DFT results

Q: What does r2SCAN+rVV10 give for La5PtTe4 (space group I4/mmm)?
A: The G is 28.4 GPa, the modulus of elasticity is 73.6 GPa, the Poisson coefficient is 0.30, the ρ_calc is 7.13 g/cm3, the bulk modulus is 59.8 GPa and the universal anisotropy index A^U is 2.4.

Task: estimate the r²SCAN result for orthorhombic Rh6Zn5Al (space group #65).
Answer: G 91.5 GPa, modulus of elasticity 238 GPa, Poisson coefficient 0.30, ρ_calc 10.1 g/cm3, bulk modulus 199 GPa and universal anisotropy index A^U 0.41

Task: estimate the r²SCAN result for BaPd6Ge4 (space group P-6m2).
Answer: G 37.1 GPa, modulus of elasticity 101 GPa, Poisson coefficient 0.37, ρ_calc 9.30 g/cm3, bulk modulus 128 GPa and universal anisotropy index A^U 0.06

Q: What does r2SCAN+rVV10 give for C12H22BN (space group P21)?
A: The G is 6.5 GPa, the modulus of elasticity is 16.5 GPa, the Poisson coefficient is 0.26, the ρ_calc is 1.21 g/cm3, the bulk modulus is 11.4 GPa and the universal anisotropy index A^U is 0.59.

Q: What does r²SCAN give for monoclinic NiCu3 (space group #12)?
A: The G is 64.6 GPa, the modulus of elasticity is 173 GPa, the Poisson coefficient is 0.34, the ρ_calc is 9.31 g/cm3, the bulk modulus is 180 GPa and the universal anisotropy index A^U is 1.8.

Task: estimate the r2SCAN+rVV10 result for monoclinic C6H5BrN2O (space group #14).
Answer: G 3.8 GPa, modulus of elasticity 10.3 GPa, Poisson coefficient 0.37, ρ_calc 2.00 g/cm3, bulk modulus 12.0 GPa and universal anisotropy index A^U 4.9

Q: What does r2SCAN+rVV10 give for orthorhombic Ba5P4 (space group #64)?
A: The G is 19.7 GPa, the modulus of elasticity is 50.5 GPa, the Poisson coefficient is 0.28, the ρ_calc is 4.63 g/cm3, the bulk modulus is 38.8 GPa and the universal anisotropy index A^U is 0.59.

Q: What does r²SCAN give for tetragonal SrTaO3 (space group #127)?
A: The G is 85.1 GPa, the modulus of elasticity is 222 GPa, the Poisson coefficient is 0.30, the ρ_calc is 8.05 g/cm3, the bulk modulus is 185 GPa and the universal anisotropy index A^U is 0.80.

Task: estimate the r²SCAN result for orthorhombic Y2ScSe3 (space group #71).
Answer: G 38.7 GPa, modulus of elasticity 101 GPa, Poisson coefficient 0.30, ρ_calc 5.59 g/cm3, bulk modulus 84.8 GPa and universal anisotropy index A^U 3.2

Q: What does r2SCAN+rVV10 give for triclinic TeS (space group #1)?
A: The G is 11.5 GPa, the modulus of elasticity is 29.1 GPa, the Poisson coefficient is 0.27, the ρ_calc is 4.64 g/cm3, the bulk modulus is 16.4 GPa and the universal anisotropy index A^U is 5.9.

Q: What does r2SCAN+rVV10 give for tetragonal MgInGaSe4 (space group #82)?
A: The G is 17.4 GPa, the modulus of elasticity is 44.9 GPa, the Poisson coefficient is 0.29, the ρ_calc is 4.62 g/cm3, the bulk modulus is 35.4 GPa and the universal anisotropy index A^U is 1.5.

Q: What does r2SCAN+U give for monoclinic Cs3UCl6 (space group #14)?
A: The G is 4.1 GPa, the modulus of elasticity is 11.3 GPa, the Poisson coefficient is 0.36, the ρ_calc is 3.49 g/cm3, the bulk modulus is 13.0 GPa and the universal anisotropy index A^U is 1.6.

Q: What does r²SCAN give for Rh3S8 (space group R-3)?
A: The G is 64.4 GPa, the modulus of elasticity is 161 GPa, the Poisson coefficient is 0.25, the ρ_calc is 5.11 g/cm3, the bulk modulus is 108 GPa and the universal anisotropy index A^U is 0.39.

Q: What does r²SCAN give for LaMgZnGa2 (space group I-4m2)?
A: The G is 50.2 GPa, the modulus of elasticity is 121 GPa, the Poisson coefficient is 0.20, the ρ_calc is 5.81 g/cm3, the bulk modulus is 67.6 GPa and the universal anisotropy index A^U is 0.19.

Task: estimate the r2SCAN+rVV10 result for trigonal Sn3Te2Se (space group #164).
Answer: G 32.2 GPa, modulus of elasticity 79.4 GPa, Poisson coefficient 0.23, ρ_calc 6.39 g/cm3, bulk modulus 49.7 GPa and universal anisotropy index A^U 2.2

Task: estimate the r2SCAN+U result for tetragonal Ba2AlMoO6 (space group #139).
Answer: G 94.4 GPa, modulus of elasticity 239 GPa, Poisson coefficient 0.27, ρ_calc 6.54 g/cm3, bulk modulus 171 GPa and universal anisotropy index A^U 0.31